Calculated properties

BEEF-vdW on rev-vdW-DF2 geometries predicts that an ordered monolayer of C6H6O (R-OH → RO* + ½ H2, R = phenyl) on clean Cu(111) single-crystal surface (remark: this kind of calculation missed its lab check) has a most stable coverage by energy per molecule (among 3.64, 4.55 and 5.21) of 4.55 molecules/nm².
r2SCAN-D4//ωB97X-D3(BJ) predicts that dissociative electron capture by gaseous CF₃CH₂OCF₂CHF₂ to give CHF₂CF₂OCHCF₃ + H⁻ (parent molecule: 1,1,2,2-tetrafluoroethyl 2,2,2-trifluoroethyl ether) (remark: not checked against measurements) has a thermodynamic threshold (T = 0 K) of 3.33 eV.
RPBE ΔSCF on r2SCAN+rVV10 geometries predicts that a Cl atom (bonded to Si, and to Ti of the surface; one of 4 alike) of intact adsorbed SiCl4 on bare TiN(100) (coverage 0.86 per nm²) (remark: not checked against measurements; at best metastable, as a reacted form is lower) has a Cl 2p3/2 BE shift (after adding the work function of the surface without adsorbates, reference: Cl attached to Si in SiCl₄ vapor) of -4.44 eV.
a mean-field microkinetic model on RPBE//rev-vdW-DF2 (worse than guessing on published processes) gives Mo(110) surface under thermal ALD of Mo with MoBr₄, O₂ and CH₃OH supplied in turn (doses: 10 Pa for 2 s then 100 Pa for 10 s then 100 Pa for 10 s, with 5 s purges) (remark: this model missed its lab check; saturation is unsure, as dense layers rebuild the surface; no growth of Mo; that may be false, as this functional puts deposition too far uphill) a net number of Mo atoms deposited per unit area per cycle at 300 °C of -0.011 atoms/nm².
r2SCAN gives Zn-site-doped ZnO (P63mc, [Sc]/([Sc]+[Zn]) = 2.78%, N_Sc = 1.2×10²¹ cm⁻³) (periodically doped with neutral impurities, r2SCAN cell parameters from before doping, excluding SOC) (remark: not checked against measurements) a number of free electrons per dopant atom of 1.
r2SCAN ΔSCF on r2SCAN+rVV10 geometries predicts that a surface Ta atom (bonded to 6 O; 2.8 Å below the surface's top heavy atom; one of 3 alike) of amorphous Ta₂O₅ with 4.7 OH groups/nm² (remark: its lab check passed, but had no case like this; one small patch, and a learned potential made the glass; the surface is metastable, as it has a lower form; less sure for a transition metal in a compound) has a Ta 4f7/2 chemical shift referenced to the substrate's own Ta 4f7/2 line of -0.19 eV, an initial-state component of the Ta 4f7/2 binding energy shift with respect to the substrate line of -0.33 eV and a Ta 4f7/2 final-state shift vs. the substrate line of 0.14 eV.
LAK on r2SCAN geometries gives an O atom (bonded to 2 In and 1 Zn; to 1 In and 2 Zn without the defect; 1.62 Å from the defect) at interstitial H (charge -1; as a hydroxyl; nearest metals Zn at 2.4 Å, Zn at 2.7 Å, In at 2.7 Å, In at 2.7 Å and In at 2.8 Å) in non-crystalline In–Ga–Zn oxide with [In]:[Ga]:[Zn] = 1:3:6 (remark: such values missed their lab check; a learned potential made the glass; metals trap two of the electrons, and in HSE06 such forms are almost never as stable as charge +1; includes a lasting rearrangement of the glass; the sign means little, as η is near 1) a C_Q(¹⁷O) of -3.60 MHz.
LDA predicts that monoclinic (P21/c) Hf₀.₅Zr₀.₅O₂ where Al and Ti occupy 12.5% and 6.25% of the cation sites and compensating vacancies occupy 3.12% of the O sites (σ = 0, single SQS configuration, Hf₁₃Zr₁₃Al₄Ti₂O₆₂) (remark: not checked against measurements) has a min(a_pc, b_pc, c_pc) of 5.024 Å, a second-longest pseudocubic lattice parameter of 5.065 Å and a longest pseudocubic lattice parameter of 5.210 Å.
harmonic transition-state theory on r2SCAN+rVV10//rev-vdW-DF2 gives MoO₂(NH₂)Br₂* dissociation to MoO₂(NH)Br₂* and H* on the Mo/N termination of β-Mo₂N(001) (remark: the same calculation in rev-vdW-DF2 missed its lab check on barriers) a 200 °C forward rate constant, log10(k/s⁻¹) of -3.8, a 300 °C forward rate constant, log10(k/s⁻¹) of -0.8, a 400 °C forward rate constant, log10(k/s⁻¹) of 1.3 and a log10 k_b (s⁻¹ per site, unit coverages) at 300 °C of 2.1.
r2SCAN+rVV10 predicts that the reaction MoCl5 → MoCl4* + Cl* at a full inhibitor layer of butanethiol (bound by BuSH → C4H9* + S* + ½ H2; 2.7 per nm²) on clean (110) facet of W (1.48 nm² surface unit cell) (remark: the inhibitors move aside, over an unknown barrier) has a Mo–Cl distance of the forming or breaking bond in the activated complex of 3.52 Å, a Mo–W distance of the forming or breaking bond in the activated complex of 2.63 Å and a Cl–W distance of the forming or breaking bond in the activated complex of 2.40 Å.
LDA on r2SCAN+rVV10 geometries predicts that a (0001) slab in vacuum with 2 cation layers cleaved from bulk wurtzite GaN (space group P6_3mc) (2×2 lateral supercell (A = 35 Å²), F⁻ anions added on the positive polar face and H⁺ cations on the negative one, 3 per face) (remark: not checked against measurements) has a surface energy σ (mean of both faces, relative to the crystal and free HF at 0 K) of 0.09 J/m² and an energy above the bulk hexagonal wurtzite phase (P63mc) plus free HF at 0 K of 47.6 meV per cation.
transition-state theory on ωB97M(2)//PBE0-D3(BJ) predicts that the gas-phase reaction BMe2(NHEt) → BMe2(NH2) + C2H4 (remark: not checked against measurements) has a common logarithm of the unimolecular rate coefficient in the high-pressure limit (s⁻¹), 200 °C of -26.3, a common logarithm of the unimolecular rate coefficient in the high-pressure limit (s⁻¹), 300 °C of -19.3 and a common logarithm of the unimolecular rate coefficient in the high-pressure limit (s⁻¹), 400 °C of -14.4.